First-principles data

formula  symmetry  case  theory  remark  ³¹P Fermi contact hyperfine constant [MHz]  anisotropic part of the ³¹P hyperfine tensor, (A∥ − a_iso)/2 [MHz]
zincblende gallium monophosphide  -  (Si_Ga + V_Ga) complex, charge -1, spin 1/2, about C1 symmetry, nucleus: P with 3 Ga at 2.32 to 2.34 Å, 3.6 Å from the atom with the most spin  r²SCAN on HSE06 geometries  the isotropic part lacks core polarization  182  26.8
ZB indium monophosphide  -  point defect Ga_P, charge 0, spin 1, about C3v symmetry, nucleus: P with 4 In at 2.56 to 2.57 Å, 4.18 Å from the atom with the most spin, mean of 6 alike  DD-PBE0 on HSE06 geometries  the ground state is unsure; the isotropic part lacks core polarization  32.4  12.5
4H-SiC  P63mc  Be on Si's site next to P on C's site, 4H polytype, charge 0, spin 1/2, on the hexagonal site of Si and the quasi-cubic site of C, about C1 symmetry, nucleus: P with 1 Be at 2.12 Å and 3 Si at 2.16 to 2.17 Å, part of the defect and with the most spin  DD-PBE0 on HSE06 geometries  the isotropic part lacks core polarization  388  103